Task: estimate the OFR2 result for hexagonal Zr6CrSb2 (P-62m, no. 189).
Answer: formation energy per atom -0.46 eV per atom

Task: estimate the SevenNet-0+D3(BJ) (machine-learned potential) result for triclinic Cd4ZnHgTe6 (P1, no. 1).
Answer: formation energy per atom -0.32 eV per atom

Q: What does PBEsol give for Ni5Co2Ag4 (Cm)?
A: The formation energy per atom is 0.28 eV per atom.

Task: estimate the PET-OMAD-S (machine-learned potential) result for triclinic ZrTa3Pt2Ge4 (P-1, no. 2).
Answer: formation energy per atom -0.48 eV per atom

Q: What does PBEsol give for rhombohedral FeNiF6 (R-3, no. 148)?
A: The formation energy per atom is -1.81 eV per atom.

Task: estimate the r2SCAN+rVV10 result for rhombohedral Pb2Hg2SSe3 (R3m, no. 160).
Answer: formation energy per atom -0.30 eV per atom

Q: What does HSE06 give for monoclinic BaYLiSe3 (P21/m, no. 11)?
A: The formation energy per atom is -2.06 eV per atom.

Q: What does r2SCAN give for Hf5TiRh4 (P4/mmm)?
A: The formation energy per atom is -0.75 eV per atom.

Task: estimate the PET-OMat-S (machine-learned potential) result for rhombohedral CdSnSTe (R3m, no. 160).
Answer: formation energy per atom -0.35 eV per atom

Task: estimate the PET-MAD-S 1.6 (machine-learned potential) result for HfTiZn4Al6 (I-42m).
Answer: formation energy per atom -0.14 eV per atom

Q: What does PBEsol give for YAgO2 (P63/mmc)?
A: The formation energy per atom is -2.35 eV per atom.

Q: What does AM05 give for KLaTa2O6 (Fm-3m) (remark: doubtful: it includes the strain energy of another functional's geometry)?
A: The formation energy per atom is -2.74 eV per atom.

Q: What does rMS-RPBEl give for tetragonal Zr3W2 (I4/mmm, no. 139)?
A: The formation energy per atom is 0.21 eV per atom.

Q: What does PBEsol give for tetragonal Ca3Ga (P4/mmm, no. 123)?
A: The formation energy per atom is -0.24 eV per atom.

Task: estimate the LAK result for orthorhombic TaNb3Pt8 (Immm, no. 71) (remark: doubtful: it includes the strain energy of another functional's geometry).
Answer: formation energy per atom -0.76 eV per atom

Task: estimate the PET-OMat-S (machine-learned potential) result for cubic YAgCuGa (F-43m, no. 216).
Answer: formation energy per atom -0.30 eV per atom

Task: estimate the SOGGA11 result for TaVCo3Cu (R3m).
Answer: formation energy per atom -0.03 eV per atom

Q: What does SevenNet-0 (machine-learned potential) give for rhombohedral Ti4WC4N (R-3m, no. 166)?
A: The formation energy per atom is -0.96 eV per atom.

Task: estimate the r2SCAN result for tetragonal Au4Cu3Hg (I4/mmm, no. 139).
Answer: formation energy per atom 0.00 eV per atom

Q: What does RPA@r2SCAN give for rhombohedral SnSeHBr (R3m, no. 160)?
A: The formation energy per atom is 0.12 eV per atom.

Q: What does AM05 give for monoclinic LaYSi2O7 (C2/m, no. 12) (C2-ordered, unlike-pair fraction 67%) (remark: doubtful: it includes the strain energy of another functional's geometry)?
A: The formation energy per atom is -3.19 eV per atom.

Q: What does r2SCAN give for LaCoGe (I41md)?
A: The formation energy per atom is -0.49 eV per atom.

Q: What does LDA give for rhombohedral Sn3GeSe4 (R3m, no. 160)?
A: The formation energy per atom is -0.33 eV per atom.

Task: estimate the PBEsol result for tetragonal SrIrNiBiSb (P4/nmm, no. 129).
Answer: formation energy per atom -0.41 eV per atom